DFT results

[DFT-r2SCAN] Os (space group P6₃/mmc, No. 194), unsupported 2.38-nm-thick nanosheet with (0001) faces, made, 11-atomic-layer film with current flowing along [11-20] at 300 K (remark: not checked against measurements): ballistic-limit G/W = 38.7 G₀/nm, ballistic electrical conductance divided by cross-section area = 1.26 ×10¹⁵ S/m², ballistic conductance per area normalized to the bulk value = 1.07, σ/σ_bulk (same constant τ) = 0.987
[RPBE on rescaled r2SCAN geometries] AlNi (space group Pm-3m, No. 221), unsupported 0.2-nm-thick nanosheet with (110) faces, made, 1-atomic-layer slab, [001] transport direction, 300 K (remark: not checked against measurements): ballistic-limit G/W = 2.29 G₀/nm, ballistic electrical conductance divided by cross-section area = 0.861 ×10¹⁵ S/m², ballistic conductance per area normalized to the bulk value = 0.892, σ/σ_bulk (same constant τ) = 0.482
[DFT-r2SCAN] TaN (space group P-6m2), free-standing 1.27 nm thick (10-10) film, 10 atomic layers, unlike faces with the top one Ta-terminated, 300 K, current along [1-210] (remark: not checked against measurements; a slightly lower magnetic state may exist): width-normalized ballistic conductance at ΔEF = -0.2 eV = 8.67 G₀/nm, width-normalized ballistic conductance at ΔEF = -0.1 eV = 8.44 G₀/nm, width-normalized ballistic conductance at ΔEF = +0.1 eV = 7.95 G₀/nm, width-normalized ballistic conductance at ΔEF = +0.2 eV = 7.30 G₀/nm
[DFT-r2SCAN] TiSi₂ (space group Cmcm, No. 63), unsupported 0.9-nm-thick nanosheet with (010) faces, made, slab of 6 atomic planes cleaved to leave Si 1.99 Å above the underlying Ti plane on each face, conduction along [001] at 300 K (remark: not checked against measurements): ballistic-limit G/W = 9.26 G₀/nm, ballistic electrical conductance divided by cross-section area = 0.795 ×10¹⁵ S/m², ballistic conductance per area normalized to the bulk value = 2.12, σ/σ_bulk (same constant τ) = 1.78
[PBEsol on rescaled r2SCAN geometries] PtSi (space group Pnma), free-standing 0.72 nm thick (010) film, 4 atomic layers, 300 K, current along [001] (remark: not checked against measurements): width-normalized ballistic conductance at ΔEF = -0.2 eV = 3.22 G₀/nm, width-normalized ballistic conductance at ΔEF = -0.1 eV = 3.40 G₀/nm, width-normalized ballistic conductance at ΔEF = +0.1 eV = 3.39 G₀/nm, width-normalized ballistic conductance at ΔEF = +0.2 eV = 3.21 G₀/nm
[DFT-r2SCAN] Ru₂Si (space group Pnma, No. 62), unsupported 0.44-nm-thick nanosheet with (100) faces, made, slab of 10 atomic planes cleaved to leave Ru 0.18 Å above the underlying Si plane on each face, conduction along [001] at 300 K (remark: not checked against measurements; magnetic here, unlike the bulk, perhaps spuriously; functionals differ widely on its moments; a lower magnetic state may have been missed): width-normalized ballistic conductance at ΔEF = -0.2 eV = 2.81 G₀/nm, width-normalized ballistic conductance at ΔEF = -0.1 eV = 2.54 G₀/nm, width-normalized ballistic conductance at ΔEF = +0.1 eV = 3.19 G₀/nm, width-normalized ballistic conductance at ΔEF = +0.2 eV = 3.61 G₀/nm
[DFT-r2SCAN] AlRu (space group Pm-3m, No. 221), unsupported 0.21-nm-thick nanosheet with (110) faces, made, 1-atomic-layer slab, [1-10] transport direction, 300 K (remark: not checked against measurements; magnetic here, unlike the bulk, perhaps spuriously): ballistic-limit G/W = 4.41 G₀/nm, ballistic electrical conductance divided by cross-section area = 1.62 ×10¹⁵ S/m², ballistic conductance per area normalized to the bulk value = 1.19, σ/σ_bulk (same constant τ) = 1.77, majority-spin fraction of the ballistic conductance = 44 %
[DFT-r2SCAN] Mo₂N (space group I4₁/amd, No. 141), unsupported 0.37-nm-thick nanosheet with (101) faces, made, atomic layers: 6, termination: Mo on Mo/N (both surfaces), as-cut outer layer spacing: 0.94 Å, temperature: 300 K, current direction: [010] (remark: not checked against measurements; magnetic here, unlike the bulk, perhaps spuriously): ballistic-limit G/W = 3.10 G₀/nm, ballistic electrical conductance divided by cross-section area = 0.641 ×10¹⁵ S/m², ballistic conductance per area normalized to the bulk value = 0.695, σ/σ_bulk (same constant τ) = 0.588, majority-spin fraction of the ballistic conductance = 44 %
[DFT-r2SCAN] Mo (space group Im-3m, No. 229), unsupported 0.47-nm-thick nanosheet with (100) faces, made, 3-atomic-layer film with current flowing along [001] at 300 K (remark: not checked against measurements; magnetic here, unlike the bulk, perhaps spuriously): ballistic-limit G/W = 7.94 G₀/nm, ballistic electrical conductance divided by cross-section area = 1.30 ×10¹⁵ S/m², ballistic conductance per area normalized to the bulk value = 1.06, σ/σ_bulk (same constant τ) = 0.801, majority-spin fraction of the ballistic conductance = 68 %
[DFT-r2SCAN] Rh (space group Fm-3m, No. 225), unsupported 0.67-nm-thick nanosheet with (110) faces, made, 5-atomic-layer film with current flowing along [001] at 300 K (remark: not checked against measurements; magnetic here, unlike the bulk, perhaps spuriously; functionals differ widely on its moments): width-normalized ballistic conductance at ΔEF = -0.2 eV = 14.5 G₀/nm, width-normalized ballistic conductance at ΔEF = -0.1 eV = 13.9 G₀/nm, width-normalized ballistic conductance at ΔEF = +0.1 eV = 13.5 G₀/nm, width-normalized ballistic conductance at ΔEF = +0.2 eV = 14.4 G₀/nm
[DFT-PBEsol] AlCo (space group Pm-3m, No. 221), unsupported 1.2-nm-thick nanosheet with (110) faces, made, 6-atomic-layer film with current flowing along [1-10] at 300 K (remark: not checked against measurements): width-normalized ballistic conductance at ΔEF = -0.2 eV = 8.27 G₀/nm, width-normalized ballistic conductance at ΔEF = -0.1 eV = 7.72 G₀/nm, width-normalized ballistic conductance at ΔEF = +0.1 eV = 6.90 G₀/nm, width-normalized ballistic conductance at ΔEF = +0.2 eV = 8.63 G₀/nm
[PBEsol + non-self-consistent spin-orbit coupling on rescaled r2SCAN geometries] MoP (space group P-6m2, No. 187), unsupported 0.84-nm-thick nanosheet with (10-10) faces, made, asymmetric slab of 6 atomic layers, ordered Cl adlayer of 9.7 atoms/nm² on the P-terminated top surface, T = 300 K, transport along [1-210] (remark: not checked against measurements; the adsorbed atoms are so close that they probably repel and overlap): width-normalized ballistic conductance at ΔEF = -0.2 eV = 6.62 G₀/nm, width-normalized ballistic conductance at ΔEF = -0.1 eV = 6.75 G₀/nm, width-normalized ballistic conductance at ΔEF = +0.1 eV = 7.91 G₀/nm, width-normalized ballistic conductance at ΔEF = +0.2 eV = 7.07 G₀/nm
[DFT-r2SCAN] Ta (space group Im-3m), free-standing 0.66 nm thick (100) film, 4 atomic layers, 300 K, current along [011] (remark: not checked against measurements): ballistic-limit G/W = 5.78 G₀/nm, ballistic electrical conductance divided by cross-section area = 0.677 ×10¹⁵ S/m², ballistic conductance per area normalized to the bulk value = 0.398, σ/σ_bulk (same constant τ) = 0.259
[DFT-r2SCAN] IrAl (space group Pm-3m), free-standing 1.06 nm thick (110) film, 5 atomic layers, with 7.9 H atoms/nm² adsorbed in an ordered layer on the top face, 300 K, current along [1-10] (remark: not checked against measurements): ballistic-limit G/W = 5.71 G₀/nm, ballistic electrical conductance divided by cross-section area = 0.418 ×10¹⁵ S/m², ballistic conductance per area normalized to the bulk value = 1.37, σ/σ_bulk (same constant τ) = 1.43, ballistic conductance ratio G/G_clean (same crystallographic direction) = 0.790
[PBEsol on rescaled r2SCAN geometries] Cu (space group Fm-3m, No. 225), unsupported 0.62-nm-thick nanosheet with (111) faces, made, slab of 3 atomic layers, ordered O adlayer (9 atoms/nm²) on the top surface, 300 K, transport along [1-21] (remark: not checked against measurements; functionals differ widely on its moments): width-normalized ballistic conductance at ΔEF = -0.2 eV = 5.24 G₀/nm, width-normalized ballistic conductance at ΔEF = -0.1 eV = 7.17 G₀/nm, width-normalized ballistic conductance at ΔEF = +0.1 eV = 6.06 G₀/nm, width-normalized ballistic conductance at ΔEF = +0.2 eV = 7.10 G₀/nm
[DFT-r2SCAN] Ru (space group P6₃/mmc, No. 194), unsupported 0.7-nm-thick nanosheet with (10-10) faces, made, 6-atomic-layer film at 300 K, current flow parallel to [1-210], two Ru-terminated surfaces with a first interlayer distance of 0.78 Å as cleaved, 8.7 N adatoms per nm² in an ordered array on the upper one (remark: not checked against measurements; magnetic here, unlike the bulk, perhaps spuriously; functionals differ widely on its moments): ballistic-limit G/W = 11.4 G₀/nm, ballistic electrical conductance divided by cross-section area = 1.26 ×10¹⁵ S/m², ballistic conductance per area normalized to the bulk value = 0.863, σ/σ_bulk (same constant τ) = 0.617, majority-spin fraction of the ballistic conductance = 52 %, ballistic conductance ratio G/G_clean (same crystallographic direction) = 0.775
[DFT-r2SCAN] Al3Sc (space group Pm-3m), free-standing 0.71 nm thick (111) film, 3 atomic layers, 300 K, current along [1-21] (remark: not checked against measurements; very sensitive to the Fermi level): ballistic-limit G/W = 2.99 G₀/nm, ballistic electrical conductance divided by cross-section area = 0.327 ×10¹⁵ S/m², ballistic conductance per area normalized to the bulk value = 0.581, σ/σ_bulk (same constant τ) = 0.252
[RPBE on rescaled r2SCAN geometries] Al₂Cu (space group I4/mcm, No. 140), unsupported 3.96-nm-thick nanosheet with (110) faces, made, 37-layer slab, Al-terminated on both sides, outermost Al–Al interlayer spacing 1.35 Å before relaxation, transport along [1-1-1] at 300 K (remark: not checked against measurements): ballistic-limit G/W = 41.3 G₀/nm, ballistic electrical conductance divided by cross-section area = 0.792 ×10¹⁵ S/m², ballistic conductance per area normalized to the bulk value = 0.816, σ/σ_bulk (same constant τ) = 0.653
[DFT-r2SCAN] NiSi (space group Pnma, No. 62), unsupported 0.67-nm-thick nanosheet with (010) faces, made, slab of 4 atomic layers, ordered H adlayer (3.5 atoms/nm²) on the top surface, 300 K, transport along [001] (remark: not checked against measurements): width-normalized ballistic conductance at ΔEF = -0.2 eV = 2.73 G₀/nm, width-normalized ballistic conductance at ΔEF = -0.1 eV = 2.76 G₀/nm, width-normalized ballistic conductance at ΔEF = +0.1 eV = 2.54 G₀/nm, width-normalized ballistic conductance at ΔEF = +0.2 eV = 3.61 G₀/nm
[DFT-r2SCAN] Au (space group Fm-3m, No. 225), unsupported 0.73-nm-thick nanosheet with (110) faces, made, 5-atomic-layer film with current flowing along [1-10] at 300 K (remark: not checked against measurements): ballistic-limit G/W = 8.94 G₀/nm, ballistic electrical conductance divided by cross-section area = 0.949 ×10¹⁵ S/m², ballistic conductance per area normalized to the bulk value = 1.05, σ/σ_bulk (same constant τ) = 1.03
[PBEsol + non-self-consistent spin-orbit coupling] Pt (space group Fm-3m, No. 225), unsupported 4.07-nm-thick nanosheet with (111) faces, made, 18-atomic-layer film with current flowing along [1-21] at 300 K (remark: not checked against measurements): ballistic-limit G/W = 78.5 G₀/nm, ballistic electrical conductance divided by cross-section area = 1.50 ×10¹⁵ S/m², ballistic conductance per area normalized to the bulk value = 0.843, σ/σ_bulk (same constant τ) = 0.747
[RPBE on rescaled r2SCAN geometries] Ag (space group Fm-3m, No. 225), unsupported 0.62-nm-thick nanosheet with (100) faces, made, 3-atomic-layer film with current flowing along [011] at 300 K (remark: not checked against measurements): width-normalized ballistic conductance at ΔEF = -0.2 eV = 6.51 G₀/nm, width-normalized ballistic conductance at ΔEF = -0.1 eV = 6.91 G₀/nm, width-normalized ballistic conductance at ΔEF = +0.1 eV = 7.43 G₀/nm, width-normalized ballistic conductance at ΔEF = +0.2 eV = 7.68 G₀/nm
[PBEsol on rescaled r2SCAN geometries] Al (space group Fm-3m, No. 225), unsupported 2.3-nm-thick nanosheet with (111) faces, made, 10-atomic-layer film with current flowing along [1-21] at 300 K (remark: not checked against measurements): ballistic-limit G/W = 35.6 G₀/nm, ballistic electrical conductance divided by cross-section area = 1.19 ×10¹⁵ S/m², ballistic conductance per area normalized to the bulk value = 0.792, σ/σ_bulk (same constant τ) = 0.656
[DFT-r2SCAN] WSi₂ (space group I4/mmm, No. 139), unsupported 0.68-nm-thick nanosheet with (110) faces, made, slab of 3 atomic layers, ordered O adlayer (5.6 atoms/nm²) on the top surface, 300 K, transport along [1-1-1] (remark: not checked against measurements): ballistic-limit G/W = 5.85 G₀/nm, ballistic electrical conductance divided by cross-section area = 0.665 ×10¹⁵ S/m², ballistic conductance per area normalized to the bulk value = 4.36, σ/σ_bulk (same constant τ) = 2.08, ballistic conductance ratio G/G_clean (same crystallographic direction) = 0.825
[RPBE on rescaled PBEsol geometries] Co (space group P6₃/mmc, No. 194), unsupported 0.79-nm-thick nanosheet with (0001) faces, made, 4-atomic-layer film with current flowing along [11-20] at 300 K (remark: not checked against measurements; a lower magnetic state may have been missed): width-normalized ballistic conductance at ΔEF = -0.2 eV = 11.4 G₀/nm, width-normalized ballistic conductance at ΔEF = -0.1 eV = 11.5 G₀/nm, width-normalized ballistic conductance at ΔEF = +0.1 eV = 12.6 G₀/nm, width-normalized ballistic conductance at ΔEF = +0.2 eV = 14.2 G₀/nm
[PBEsol on rescaled r2SCAN geometries] AlRh (space group Pm-3m, No. 221), unsupported 0.42-nm-thick nanosheet with (110) faces, made, 2-atomic-layer film with current flowing along [1-10] at 300 K (remark: not checked against measurements): width-normalized ballistic conductance at ΔEF = -0.2 eV = 5.13 G₀/nm, width-normalized ballistic conductance at ΔEF = -0.1 eV = 5.46 G₀/nm, width-normalized ballistic conductance at ΔEF = +0.1 eV = 6.12 G₀/nm, width-normalized ballistic conductance at ΔEF = +0.2 eV = 6.79 G₀/nm
[PBEsol + non-self-consistent spin-orbit coupling on rescaled r2SCAN geometries] AlMo₃ (space group Pm-3n, No. 223), unsupported 0.68-nm-thick nanosheet with (100) faces, made, slab of 5 atomic layers with two Al/Mo-terminated surfaces, conduction at 300 K along the in-plane <100> axis of higher conductivity (remark: not checked against measurements; functionals differ widely on its moments): ballistic-limit G/W = 7.22 G₀/nm, ballistic electrical conductance divided by cross-section area = 0.827 ×10¹⁵ S/m², ballistic conductance per area normalized to the bulk value = 1.49, σ/σ_bulk (same constant τ) = 1.53
[PBEsol + non-self-consistent spin-orbit coupling on rescaled r2SCAN geometries] ZrN (space group Fm-3m), free-standing 0.69 nm thick (100) film, 3 atomic layers, 300 K, current along [011] (remark: not checked against measurements): ballistic-limit G/W = 8.77 G₀/nm, ballistic electrical conductance divided by cross-section area = 0.995 ×10¹⁵ S/m², ballistic conductance per area normalized to the bulk value = 0.873, σ/σ_bulk (same constant τ) = 0.772
[PBEsol on rescaled r2SCAN geometries] MoSi₂ (space group I4/mmm, No. 139), unsupported 1.19-nm-thick nanosheet with (101) faces, made, slab of 12 atomic planes cleaved to leave Si 0.99 Å above the underlying Mo plane on each face, conduction along [1-1-1] at 300 K (remark: not checked against measurements): ballistic-limit G/W = 6.33 G₀/nm, ballistic electrical conductance divided by cross-section area = 0.415 ×10¹⁵ S/m², ballistic conductance per area normalized to the bulk value = 2.67, σ/σ_bulk (same constant τ) = 1.44
[RPBE on rescaled r2SCAN geometries] Ir (space group Fm-3m, No. 225), unsupported 0.68-nm-thick nanosheet with (110) faces, made, slab of 5 atomic layers, ordered N adlayer (9.5 atoms/nm²) on the top surface, 300 K, transport along [1-10] (remark: not checked against measurements): ballistic-limit G/W = 11.1 G₀/nm, ballistic electrical conductance divided by cross-section area = 1.25 ×10¹⁵ S/m², ballistic conductance per area normalized to the bulk value = 0.626, σ/σ_bulk (same constant τ) = 0.419
[RPBE on rescaled r2SCAN geometries] CoSi2 (space group Fm-3m), free-standing 1.23 nm thick (111) film, 12 atomic layers, both faces Si-terminated and cut 0.77 Å above the next Co layer, with 8.2 O atoms/nm² adsorbed in an ordered layer on the top face, 300 K, current along [10-1] (remark: not checked against measurements): width-normalized ballistic conductance at ΔEF = -0.2 eV = 12.3 G₀/nm, width-normalized ballistic conductance at ΔEF = -0.1 eV = 12.1 G₀/nm, width-normalized ballistic conductance at ΔEF = +0.1 eV = 11.7 G₀/nm, width-normalized ballistic conductance at ΔEF = +0.2 eV = 10.7 G₀/nm
[PBEsol on rescaled r2SCAN geometries] NbAs (space group I41md), free-standing 0.59 nm thick (001) film, 4 atomic layers, unlike faces with the top one Nb-terminated, with 8.3 Cl atoms/nm² adsorbed in an ordered layer on the top face, 300 K, current along the more conductive in-plane <100> axis (remark: not checked against measurements): ballistic-limit G/W = 5.41 G₀/nm, ballistic electrical conductance divided by cross-section area = 0.718 ×10¹⁵ S/m², ballistic conductance per area normalized to the bulk value = 13.2, σ/σ_bulk (same constant τ) = 9.13, ballistic conductance ratio G/G_clean (same crystallographic direction) = 1.36